First-principles data

ωB97X-D3(BJ) predicts that gaseous ZnMe(CH2SiMe3)⁻ (doublet, anion of: methyl(trimethylsilylmethyl)zinc) (remark: more diffuse functions might bind the anion more; the ion is at best metastable) has a zero-point energy of 4.659 eV.

ωB97X-D3(BJ) gives gaseous ZnMePh (name: methyl(phenyl)zinc) a zero-point energy of 3.445 eV.

ωB97X-D3(BJ) gives gaseous N2⁺ (doublet, cation of: nitrogen) a zero-point energy of 0.147 eV and a harmonic wavenumber of 2368 cm-1.

ωB97X-D3(BJ) gives gaseous TeCl(OMe)⁻ (doublet, anion of: chloro(methoxo)tellurium) a zero-point energy of 1.120 eV, a lowest harmonic wavenumber of 36 cm-1 and a highest harmonic wavenumber of 3019 cm-1.

ωB97X-D3(BJ) gives gaseous Ir(EtCp)(C2H4) (name: (ethylcyclopentadienyl)(ethylene)iridium) a zero-point energy of 5.316 eV.

ωB97X-D3(BJ) gives gaseous RuCl4⁺ (doublet, cation of: ruthenium tetrachloride) a zero-point energy of 0.152 eV, a lowest harmonic wavenumber of 64 cm-1 and a highest harmonic wavenumber of 517 cm-1.

ωB97X-D3(BJ) predicts that gaseous BF2Cl (name: chlorodifluoroborane) has a zero-point energy of 0.296 eV.

ωB97X-D3(BJ) gives gaseous SeHMe (name: hydrido(methyl)selenium) a zero-point energy of 1.227 eV, a lowest harmonic wavenumber of 206 cm-1 and a highest harmonic wavenumber of 3196 cm-1.

ωB97X-D3(BJ) gives gaseous ScHEt2⁻ (doublet, rearranged, anion of: diethylhydridoscandium) a zero-point energy of 3.516 eV.

ωB97X-D3(BJ) gives gaseous HfMeF3⁺ (doublet, cation of: trifluoro(methyl)hafnium) a zero-point energy of 1.049 eV, a lowest harmonic wavenumber of 64 cm-1 and a highest harmonic wavenumber of 3211 cm-1.

ωB97X-D3(BJ) gives gaseous Sb(SiMe3)2⁺ (singlet, cation of: bis(trimethylsilyl)antimony) (remark: a ground state's spin is unsure) a zero-point energy of 6.118 eV.

ωB97X-D3(BJ) gives gaseous LaCl2(SMe) (name: dichloro(methanethiolato)lanthanum) a zero-point energy of 1.110 eV, a lowest harmonic wavenumber of 17 cm-1 and a highest harmonic wavenumber of 3172 cm-1.

ωB97X-D3(BJ) predicts that gaseous SnEt2Cl2 (name: dichlorodiethyltin) has a zero-point energy of 3.644 eV.

ωB97X-D3(BJ) predicts that gaseous AsH2(CF3) (name: (trifluoromethyl)arsine) has a zero-point energy of 0.826 eV, a lowest harmonic wavenumber of 134 cm-1 and a highest harmonic wavenumber of 2286 cm-1.

ωB97X-D3(BJ) predicts that gaseous SnF4(AsH3) (name: (arsine)tetrafluorotin) has a zero-point energy of 0.903 eV.

ωB97X-D3(BJ) gives gaseous SnMeI2 (name: diiodo(methyl)tin) a zero-point energy of 1.017 eV, a lowest harmonic wavenumber of 55 cm-1 and a highest harmonic wavenumber of 3194 cm-1.

ωB97X-D3(BJ) predicts that gaseous 1,3-C4H6⁺ (doublet, cation of: 1,3-butadiene) has a zero-point energy of 2.316 eV.

ωB97X-D3(BJ) predicts that gaseous Nb(OH)⁺ (quartet, cation of: hydroxoniobium) has a zero-point energy of 0.334 eV.

ωB97X-D3(BJ) predicts that gaseous dioxane (name: 1,4-dioxane) has a zero-point energy of 3.369 eV.

ωB97X-D3(BJ) predicts that gaseous SiCl2(NHtBu)⁻ (singlet, anion of: (tert-butylamido)dichlorosilicon) has a zero-point energy of 3.855 eV.

ωB97X-D3(BJ) predicts that gaseous AlClI (name: chloroiodoaluminium) has a zero-point energy of 0.062 eV.

ωB97X-D3(BJ) gives gaseous AuMe(PH3)⁺ (doublet, cation of: methyl(phosphine)gold) a zero-point energy of 1.664 eV.

ωB97X-D3(BJ) gives gaseous SiCl2BrI (name: bromodichloroiodosilane) a zero-point energy of 0.169 eV, a lowest harmonic wavenumber of 94 cm-1 and a highest harmonic wavenumber of 622 cm-1.

ωB97X-D3(BJ) predicts that gaseous Mo(NMe2)4⁻ (doublet, anion of: tetrakis(dimethylamido)molybdenum) (remark: the ion is at best metastable) has a zero-point energy of 8.810 eV.